DFT results

| Compound | System | Theory | Remark | Molecular adsorption energy, E(surface + molecule) − E(surface) − E(molecule) [eV] |
|---|---|---|---|---|
| hydroxylated monoclinic ZrO₂ (1̄11) surface with a bridging OH density of 4.5 nm⁻² | tricarbonyl(trimethylenemethane)ruthenium adsorbed on a full inhibitor layer of butylphosphonic acid (bound by BuPO3H2 + OH* → PC4H10O3* + H2O; 4.5 per nm²), slab cell with a surface area of 1.33 nm² | optB88-vdW//r²SCAN+rVV10 | not checked against measurements; the reference layer relaxed to a lower form | -0.79 |
| a-Si₃N₄ surface bearing 4.3 NH₂ groups and 4.3 NH groups per nm² | AlCl3 adsorbed, slab cell with a surface area of 1.16 nm² | ωB97M-V//r²SCAN+rVV10 | not checked against measurements; one patch of a glass that a learned potential made; the slab has a lower form | -2.56 |
| clean W(110) surface | bis(ethylcyclopentadienyl)ruthenium adsorbed on a full inhibitor layer of acetic acid (bound by AcOH → C2H3O2* + ½ H2; 7.4 per nm²), less one molecule per cell,, slab cell with a surface area of 1.48 nm² | optB88-vdW//r²SCAN+rVV10 | not checked against measurements | -0.54 |
| amorphous SiO2 with 4.1 OH per nm² | MoO2Br2 adsorbed on a full inhibitor layer of (dimethylamino)trimethylsilane (bound by SiMe3(NMe2) + H* → SiC3H9* + C2H7N; 2.8 per nm²), less one molecule per cell,, 1.45 nm² cell | rev-vdW-DF2//r²SCAN+rVV10 | not checked against measurements; one patch of a glass that a learned potential made; the slab has a lower form | -0.47 |
| HfO₂ (amorphous, 6.7 surface F per nm²) | (dimethylamino)trimethylsilane adsorbed, slab cell with a surface area of 1.19 nm² | r²SCAN+rVV10 | not checked against measurements; one patch of a glass that a learned potential made; the slab has a lower form | -1.56 |
| wurtzite CoO(0001) with 5.7 bridging OH per nm² (a model of native cobalt oxide) | pyridine adsorbed, slab cell with a surface area of 1.40 nm² | HSE06-D3(BJ)//r²SCAN+rVV10 | not checked against measurements; includes a rearrangement of the surface | -1.05 |
| amorphous Al₂O₃ film surface with an areal OH density of 7.2/nm² | MoCl5 adsorbed on a full inhibitor layer of CF3COOH (bound by CF3COOH + OH* → C2O2F3* + H2O; 3.6 per nm²), slab cell with a surface area of 1.11 nm² | rev-vdW-DF2//r²SCAN+rVV10 | not checked against measurements; includes a rearrangement of the surface; one patch of a glass that a learned potential made; the slab has a lower form | -0.56 |
| bare Mo(110) | bis(ethylcyclopentadienyl)ruthenium adsorbed on a full inhibitor layer of acetylacetone (enol) (bound by Hacac → C5H7O2* + ½ H2; 3.3 per nm²), 1.54 nm² cell | rev-vdW-DF2//r²SCAN+rVV10 | not checked against measurements | -0.57 |
| bare C54-TiSi2(001) | tetrakis(dimethylamido)hafnium adsorbed on a full inhibitor layer of acetylacetone (enol) (bound by Hacac → C5H7O2* + H*; 2.6 per nm²), less one molecule per cell,, 1.57 nm² cell | rev-vdW-DF2//r²SCAN+rVV10 | not checked against measurements; the slab has a lower form | -2.07 |
| clean Ru(0001) surface | dicobalt hexacarbonyl tert-butylacetylene adsorbed, slab cell with a surface area of 1.01 nm² | r²SCAN+rVV10 | the adsorbed molecule has a nearly broken bond | -7.26 |
| clean Cu(111) surface | HfCl4 adsorbed on a full inhibitor layer of pyrrole (bound by pyrrole → C4H4N* + ½ H2; 4.0 per nm²), slab cell with a surface area of 1.48 nm² | rev-vdW-DF2//r²SCAN+rVV10 | not checked against measurements; the inhibitors move aside, over an unknown barrier | -0.90 |